DFT results

LDA gives strontium titanium oxide (Sr$_4$Ti$_3$O$_{10}$) (Cmce, No. 64) (remark: the same calculation in r2SCAN+rVV10 missed its lab check; functionals disagree over twofold along one direction; the soft mode is very sensitive to the pseudopotentials) a static ε$_r$ (at 0 K) of 148.0.
LDA gives rutile GeO2 (P42/mnm) (remark: the same calculation in r2SCAN+rVV10 missed its lab check) a static ε$_r$ (at 0 K) of 13.1.
PBEsol gives GdScO3 (Pnma) a static ε$_r$ (at 0 K) of 25.6.
r2SCAN+rVV10 with PBEsol's Born charges and ε∞ predicts that orthorhombic neodymium gallate has a static ε$_r$ (at 0 K) of 20.3.
LDA gives neodymium scandate (NdScO$_3$) (Pnma, No. 62) a static ε$_r$ (at 0 K) of 23.7.
r2SCAN+rVV10 with PBEsol's Born charges and ε∞ predicts that calcium titanium oxide (Ca$_4$Ti$_3$O$_{10}$) (P2$_1$/c, No. 14) (remark: this method missed its lab check; the Ruddlesden-Popper cell can't hold tilts that may lower it) has a static ε$_r$ (at 0 K) of 122.0.
r2SCAN+rVV10 with PBEsol's Born charges and ε∞ gives rhombohedral neodymium aluminate (remark: functionals give different space groups) a static ε$_r$ (at 0 K) of 23.0.
PBEsol predicts that orthorhombic lanthanum lutetium oxide has a static ε$_r$ (at 0 K) of 30.9.
LDA predicts that strontium zirconium oxide (Sr$_3$Zr$_2$O$_7$) (Cmc2$_1$, No. 36) (remark: not checked against measurements) has a static ε$_r$ (at 0 K) of 25.6.